In2Al5As6Sb (R3m) by DFT-r2SCAN => a-axis length 4.137 Å, c-axis lattice parameter 71.45 Å, theoretical density 4.401 g/cc, average nearest-neighbor distance ⟨d_NN⟩ 2.503 Å, distance from antimony to the closest atom in its first coordination shell 2.645 Å, maximum first-shell bond length around antimony 2.704 Å
Cu5SnPb (P4/mmm) by PET-OMat-S (machine-learned potential) => formation energy from the elements 0.16 eV/atom
Sr2YFe3O9 (P-3m1) by HSE12s => magnetic moment 0.87 μ_B/atom
Hg2Pt2Ga (Immm) by vdW-DF2 (remark: doubtful: it includes the strain energy of another functional's geometry) => formation energy from the elements 0.08 eV/atom
Mn2B (I4/mcm), +3% biaxial strain in the (001) plane by MACE-MPA-0 (machine-learned potential) => energy relative to the unstrained structure 19.35 meV per atom, average in-plane normal stress (+ tensile, − compressive) 11.15 GPa
PtMoO4 (P2_12_12) by PBEsol+DMFT => maximum PM-phase persistent d-shell moment 0.963 Bohr magnetons, highest instantaneous on-site magnetic moment of the d electrons 1.828 Bohr magnetons, mass enhancement factor 2.345
CrPt3As2 (Ibam) by PBEsol+DMFT (remark: not the ground state) => maximum PM-phase persistent d-shell moment 2.424 Bohr magnetons, highest instantaneous on-site magnetic moment of the d electrons 3.000 Bohr magnetons
K2CdGeSe4 (I-4) by DFT-HSE06 => strong-absorption edge at α = 10 × 10⁴ cm⁻¹ 3.363 eV, reflectance R at λ = 589 nm 15.80 %, n(589 nm) 2.319, extinction coefficient at 589 nm 0.000, n(193 nm) 2.282, extinction coefficient at 193 nm 1.535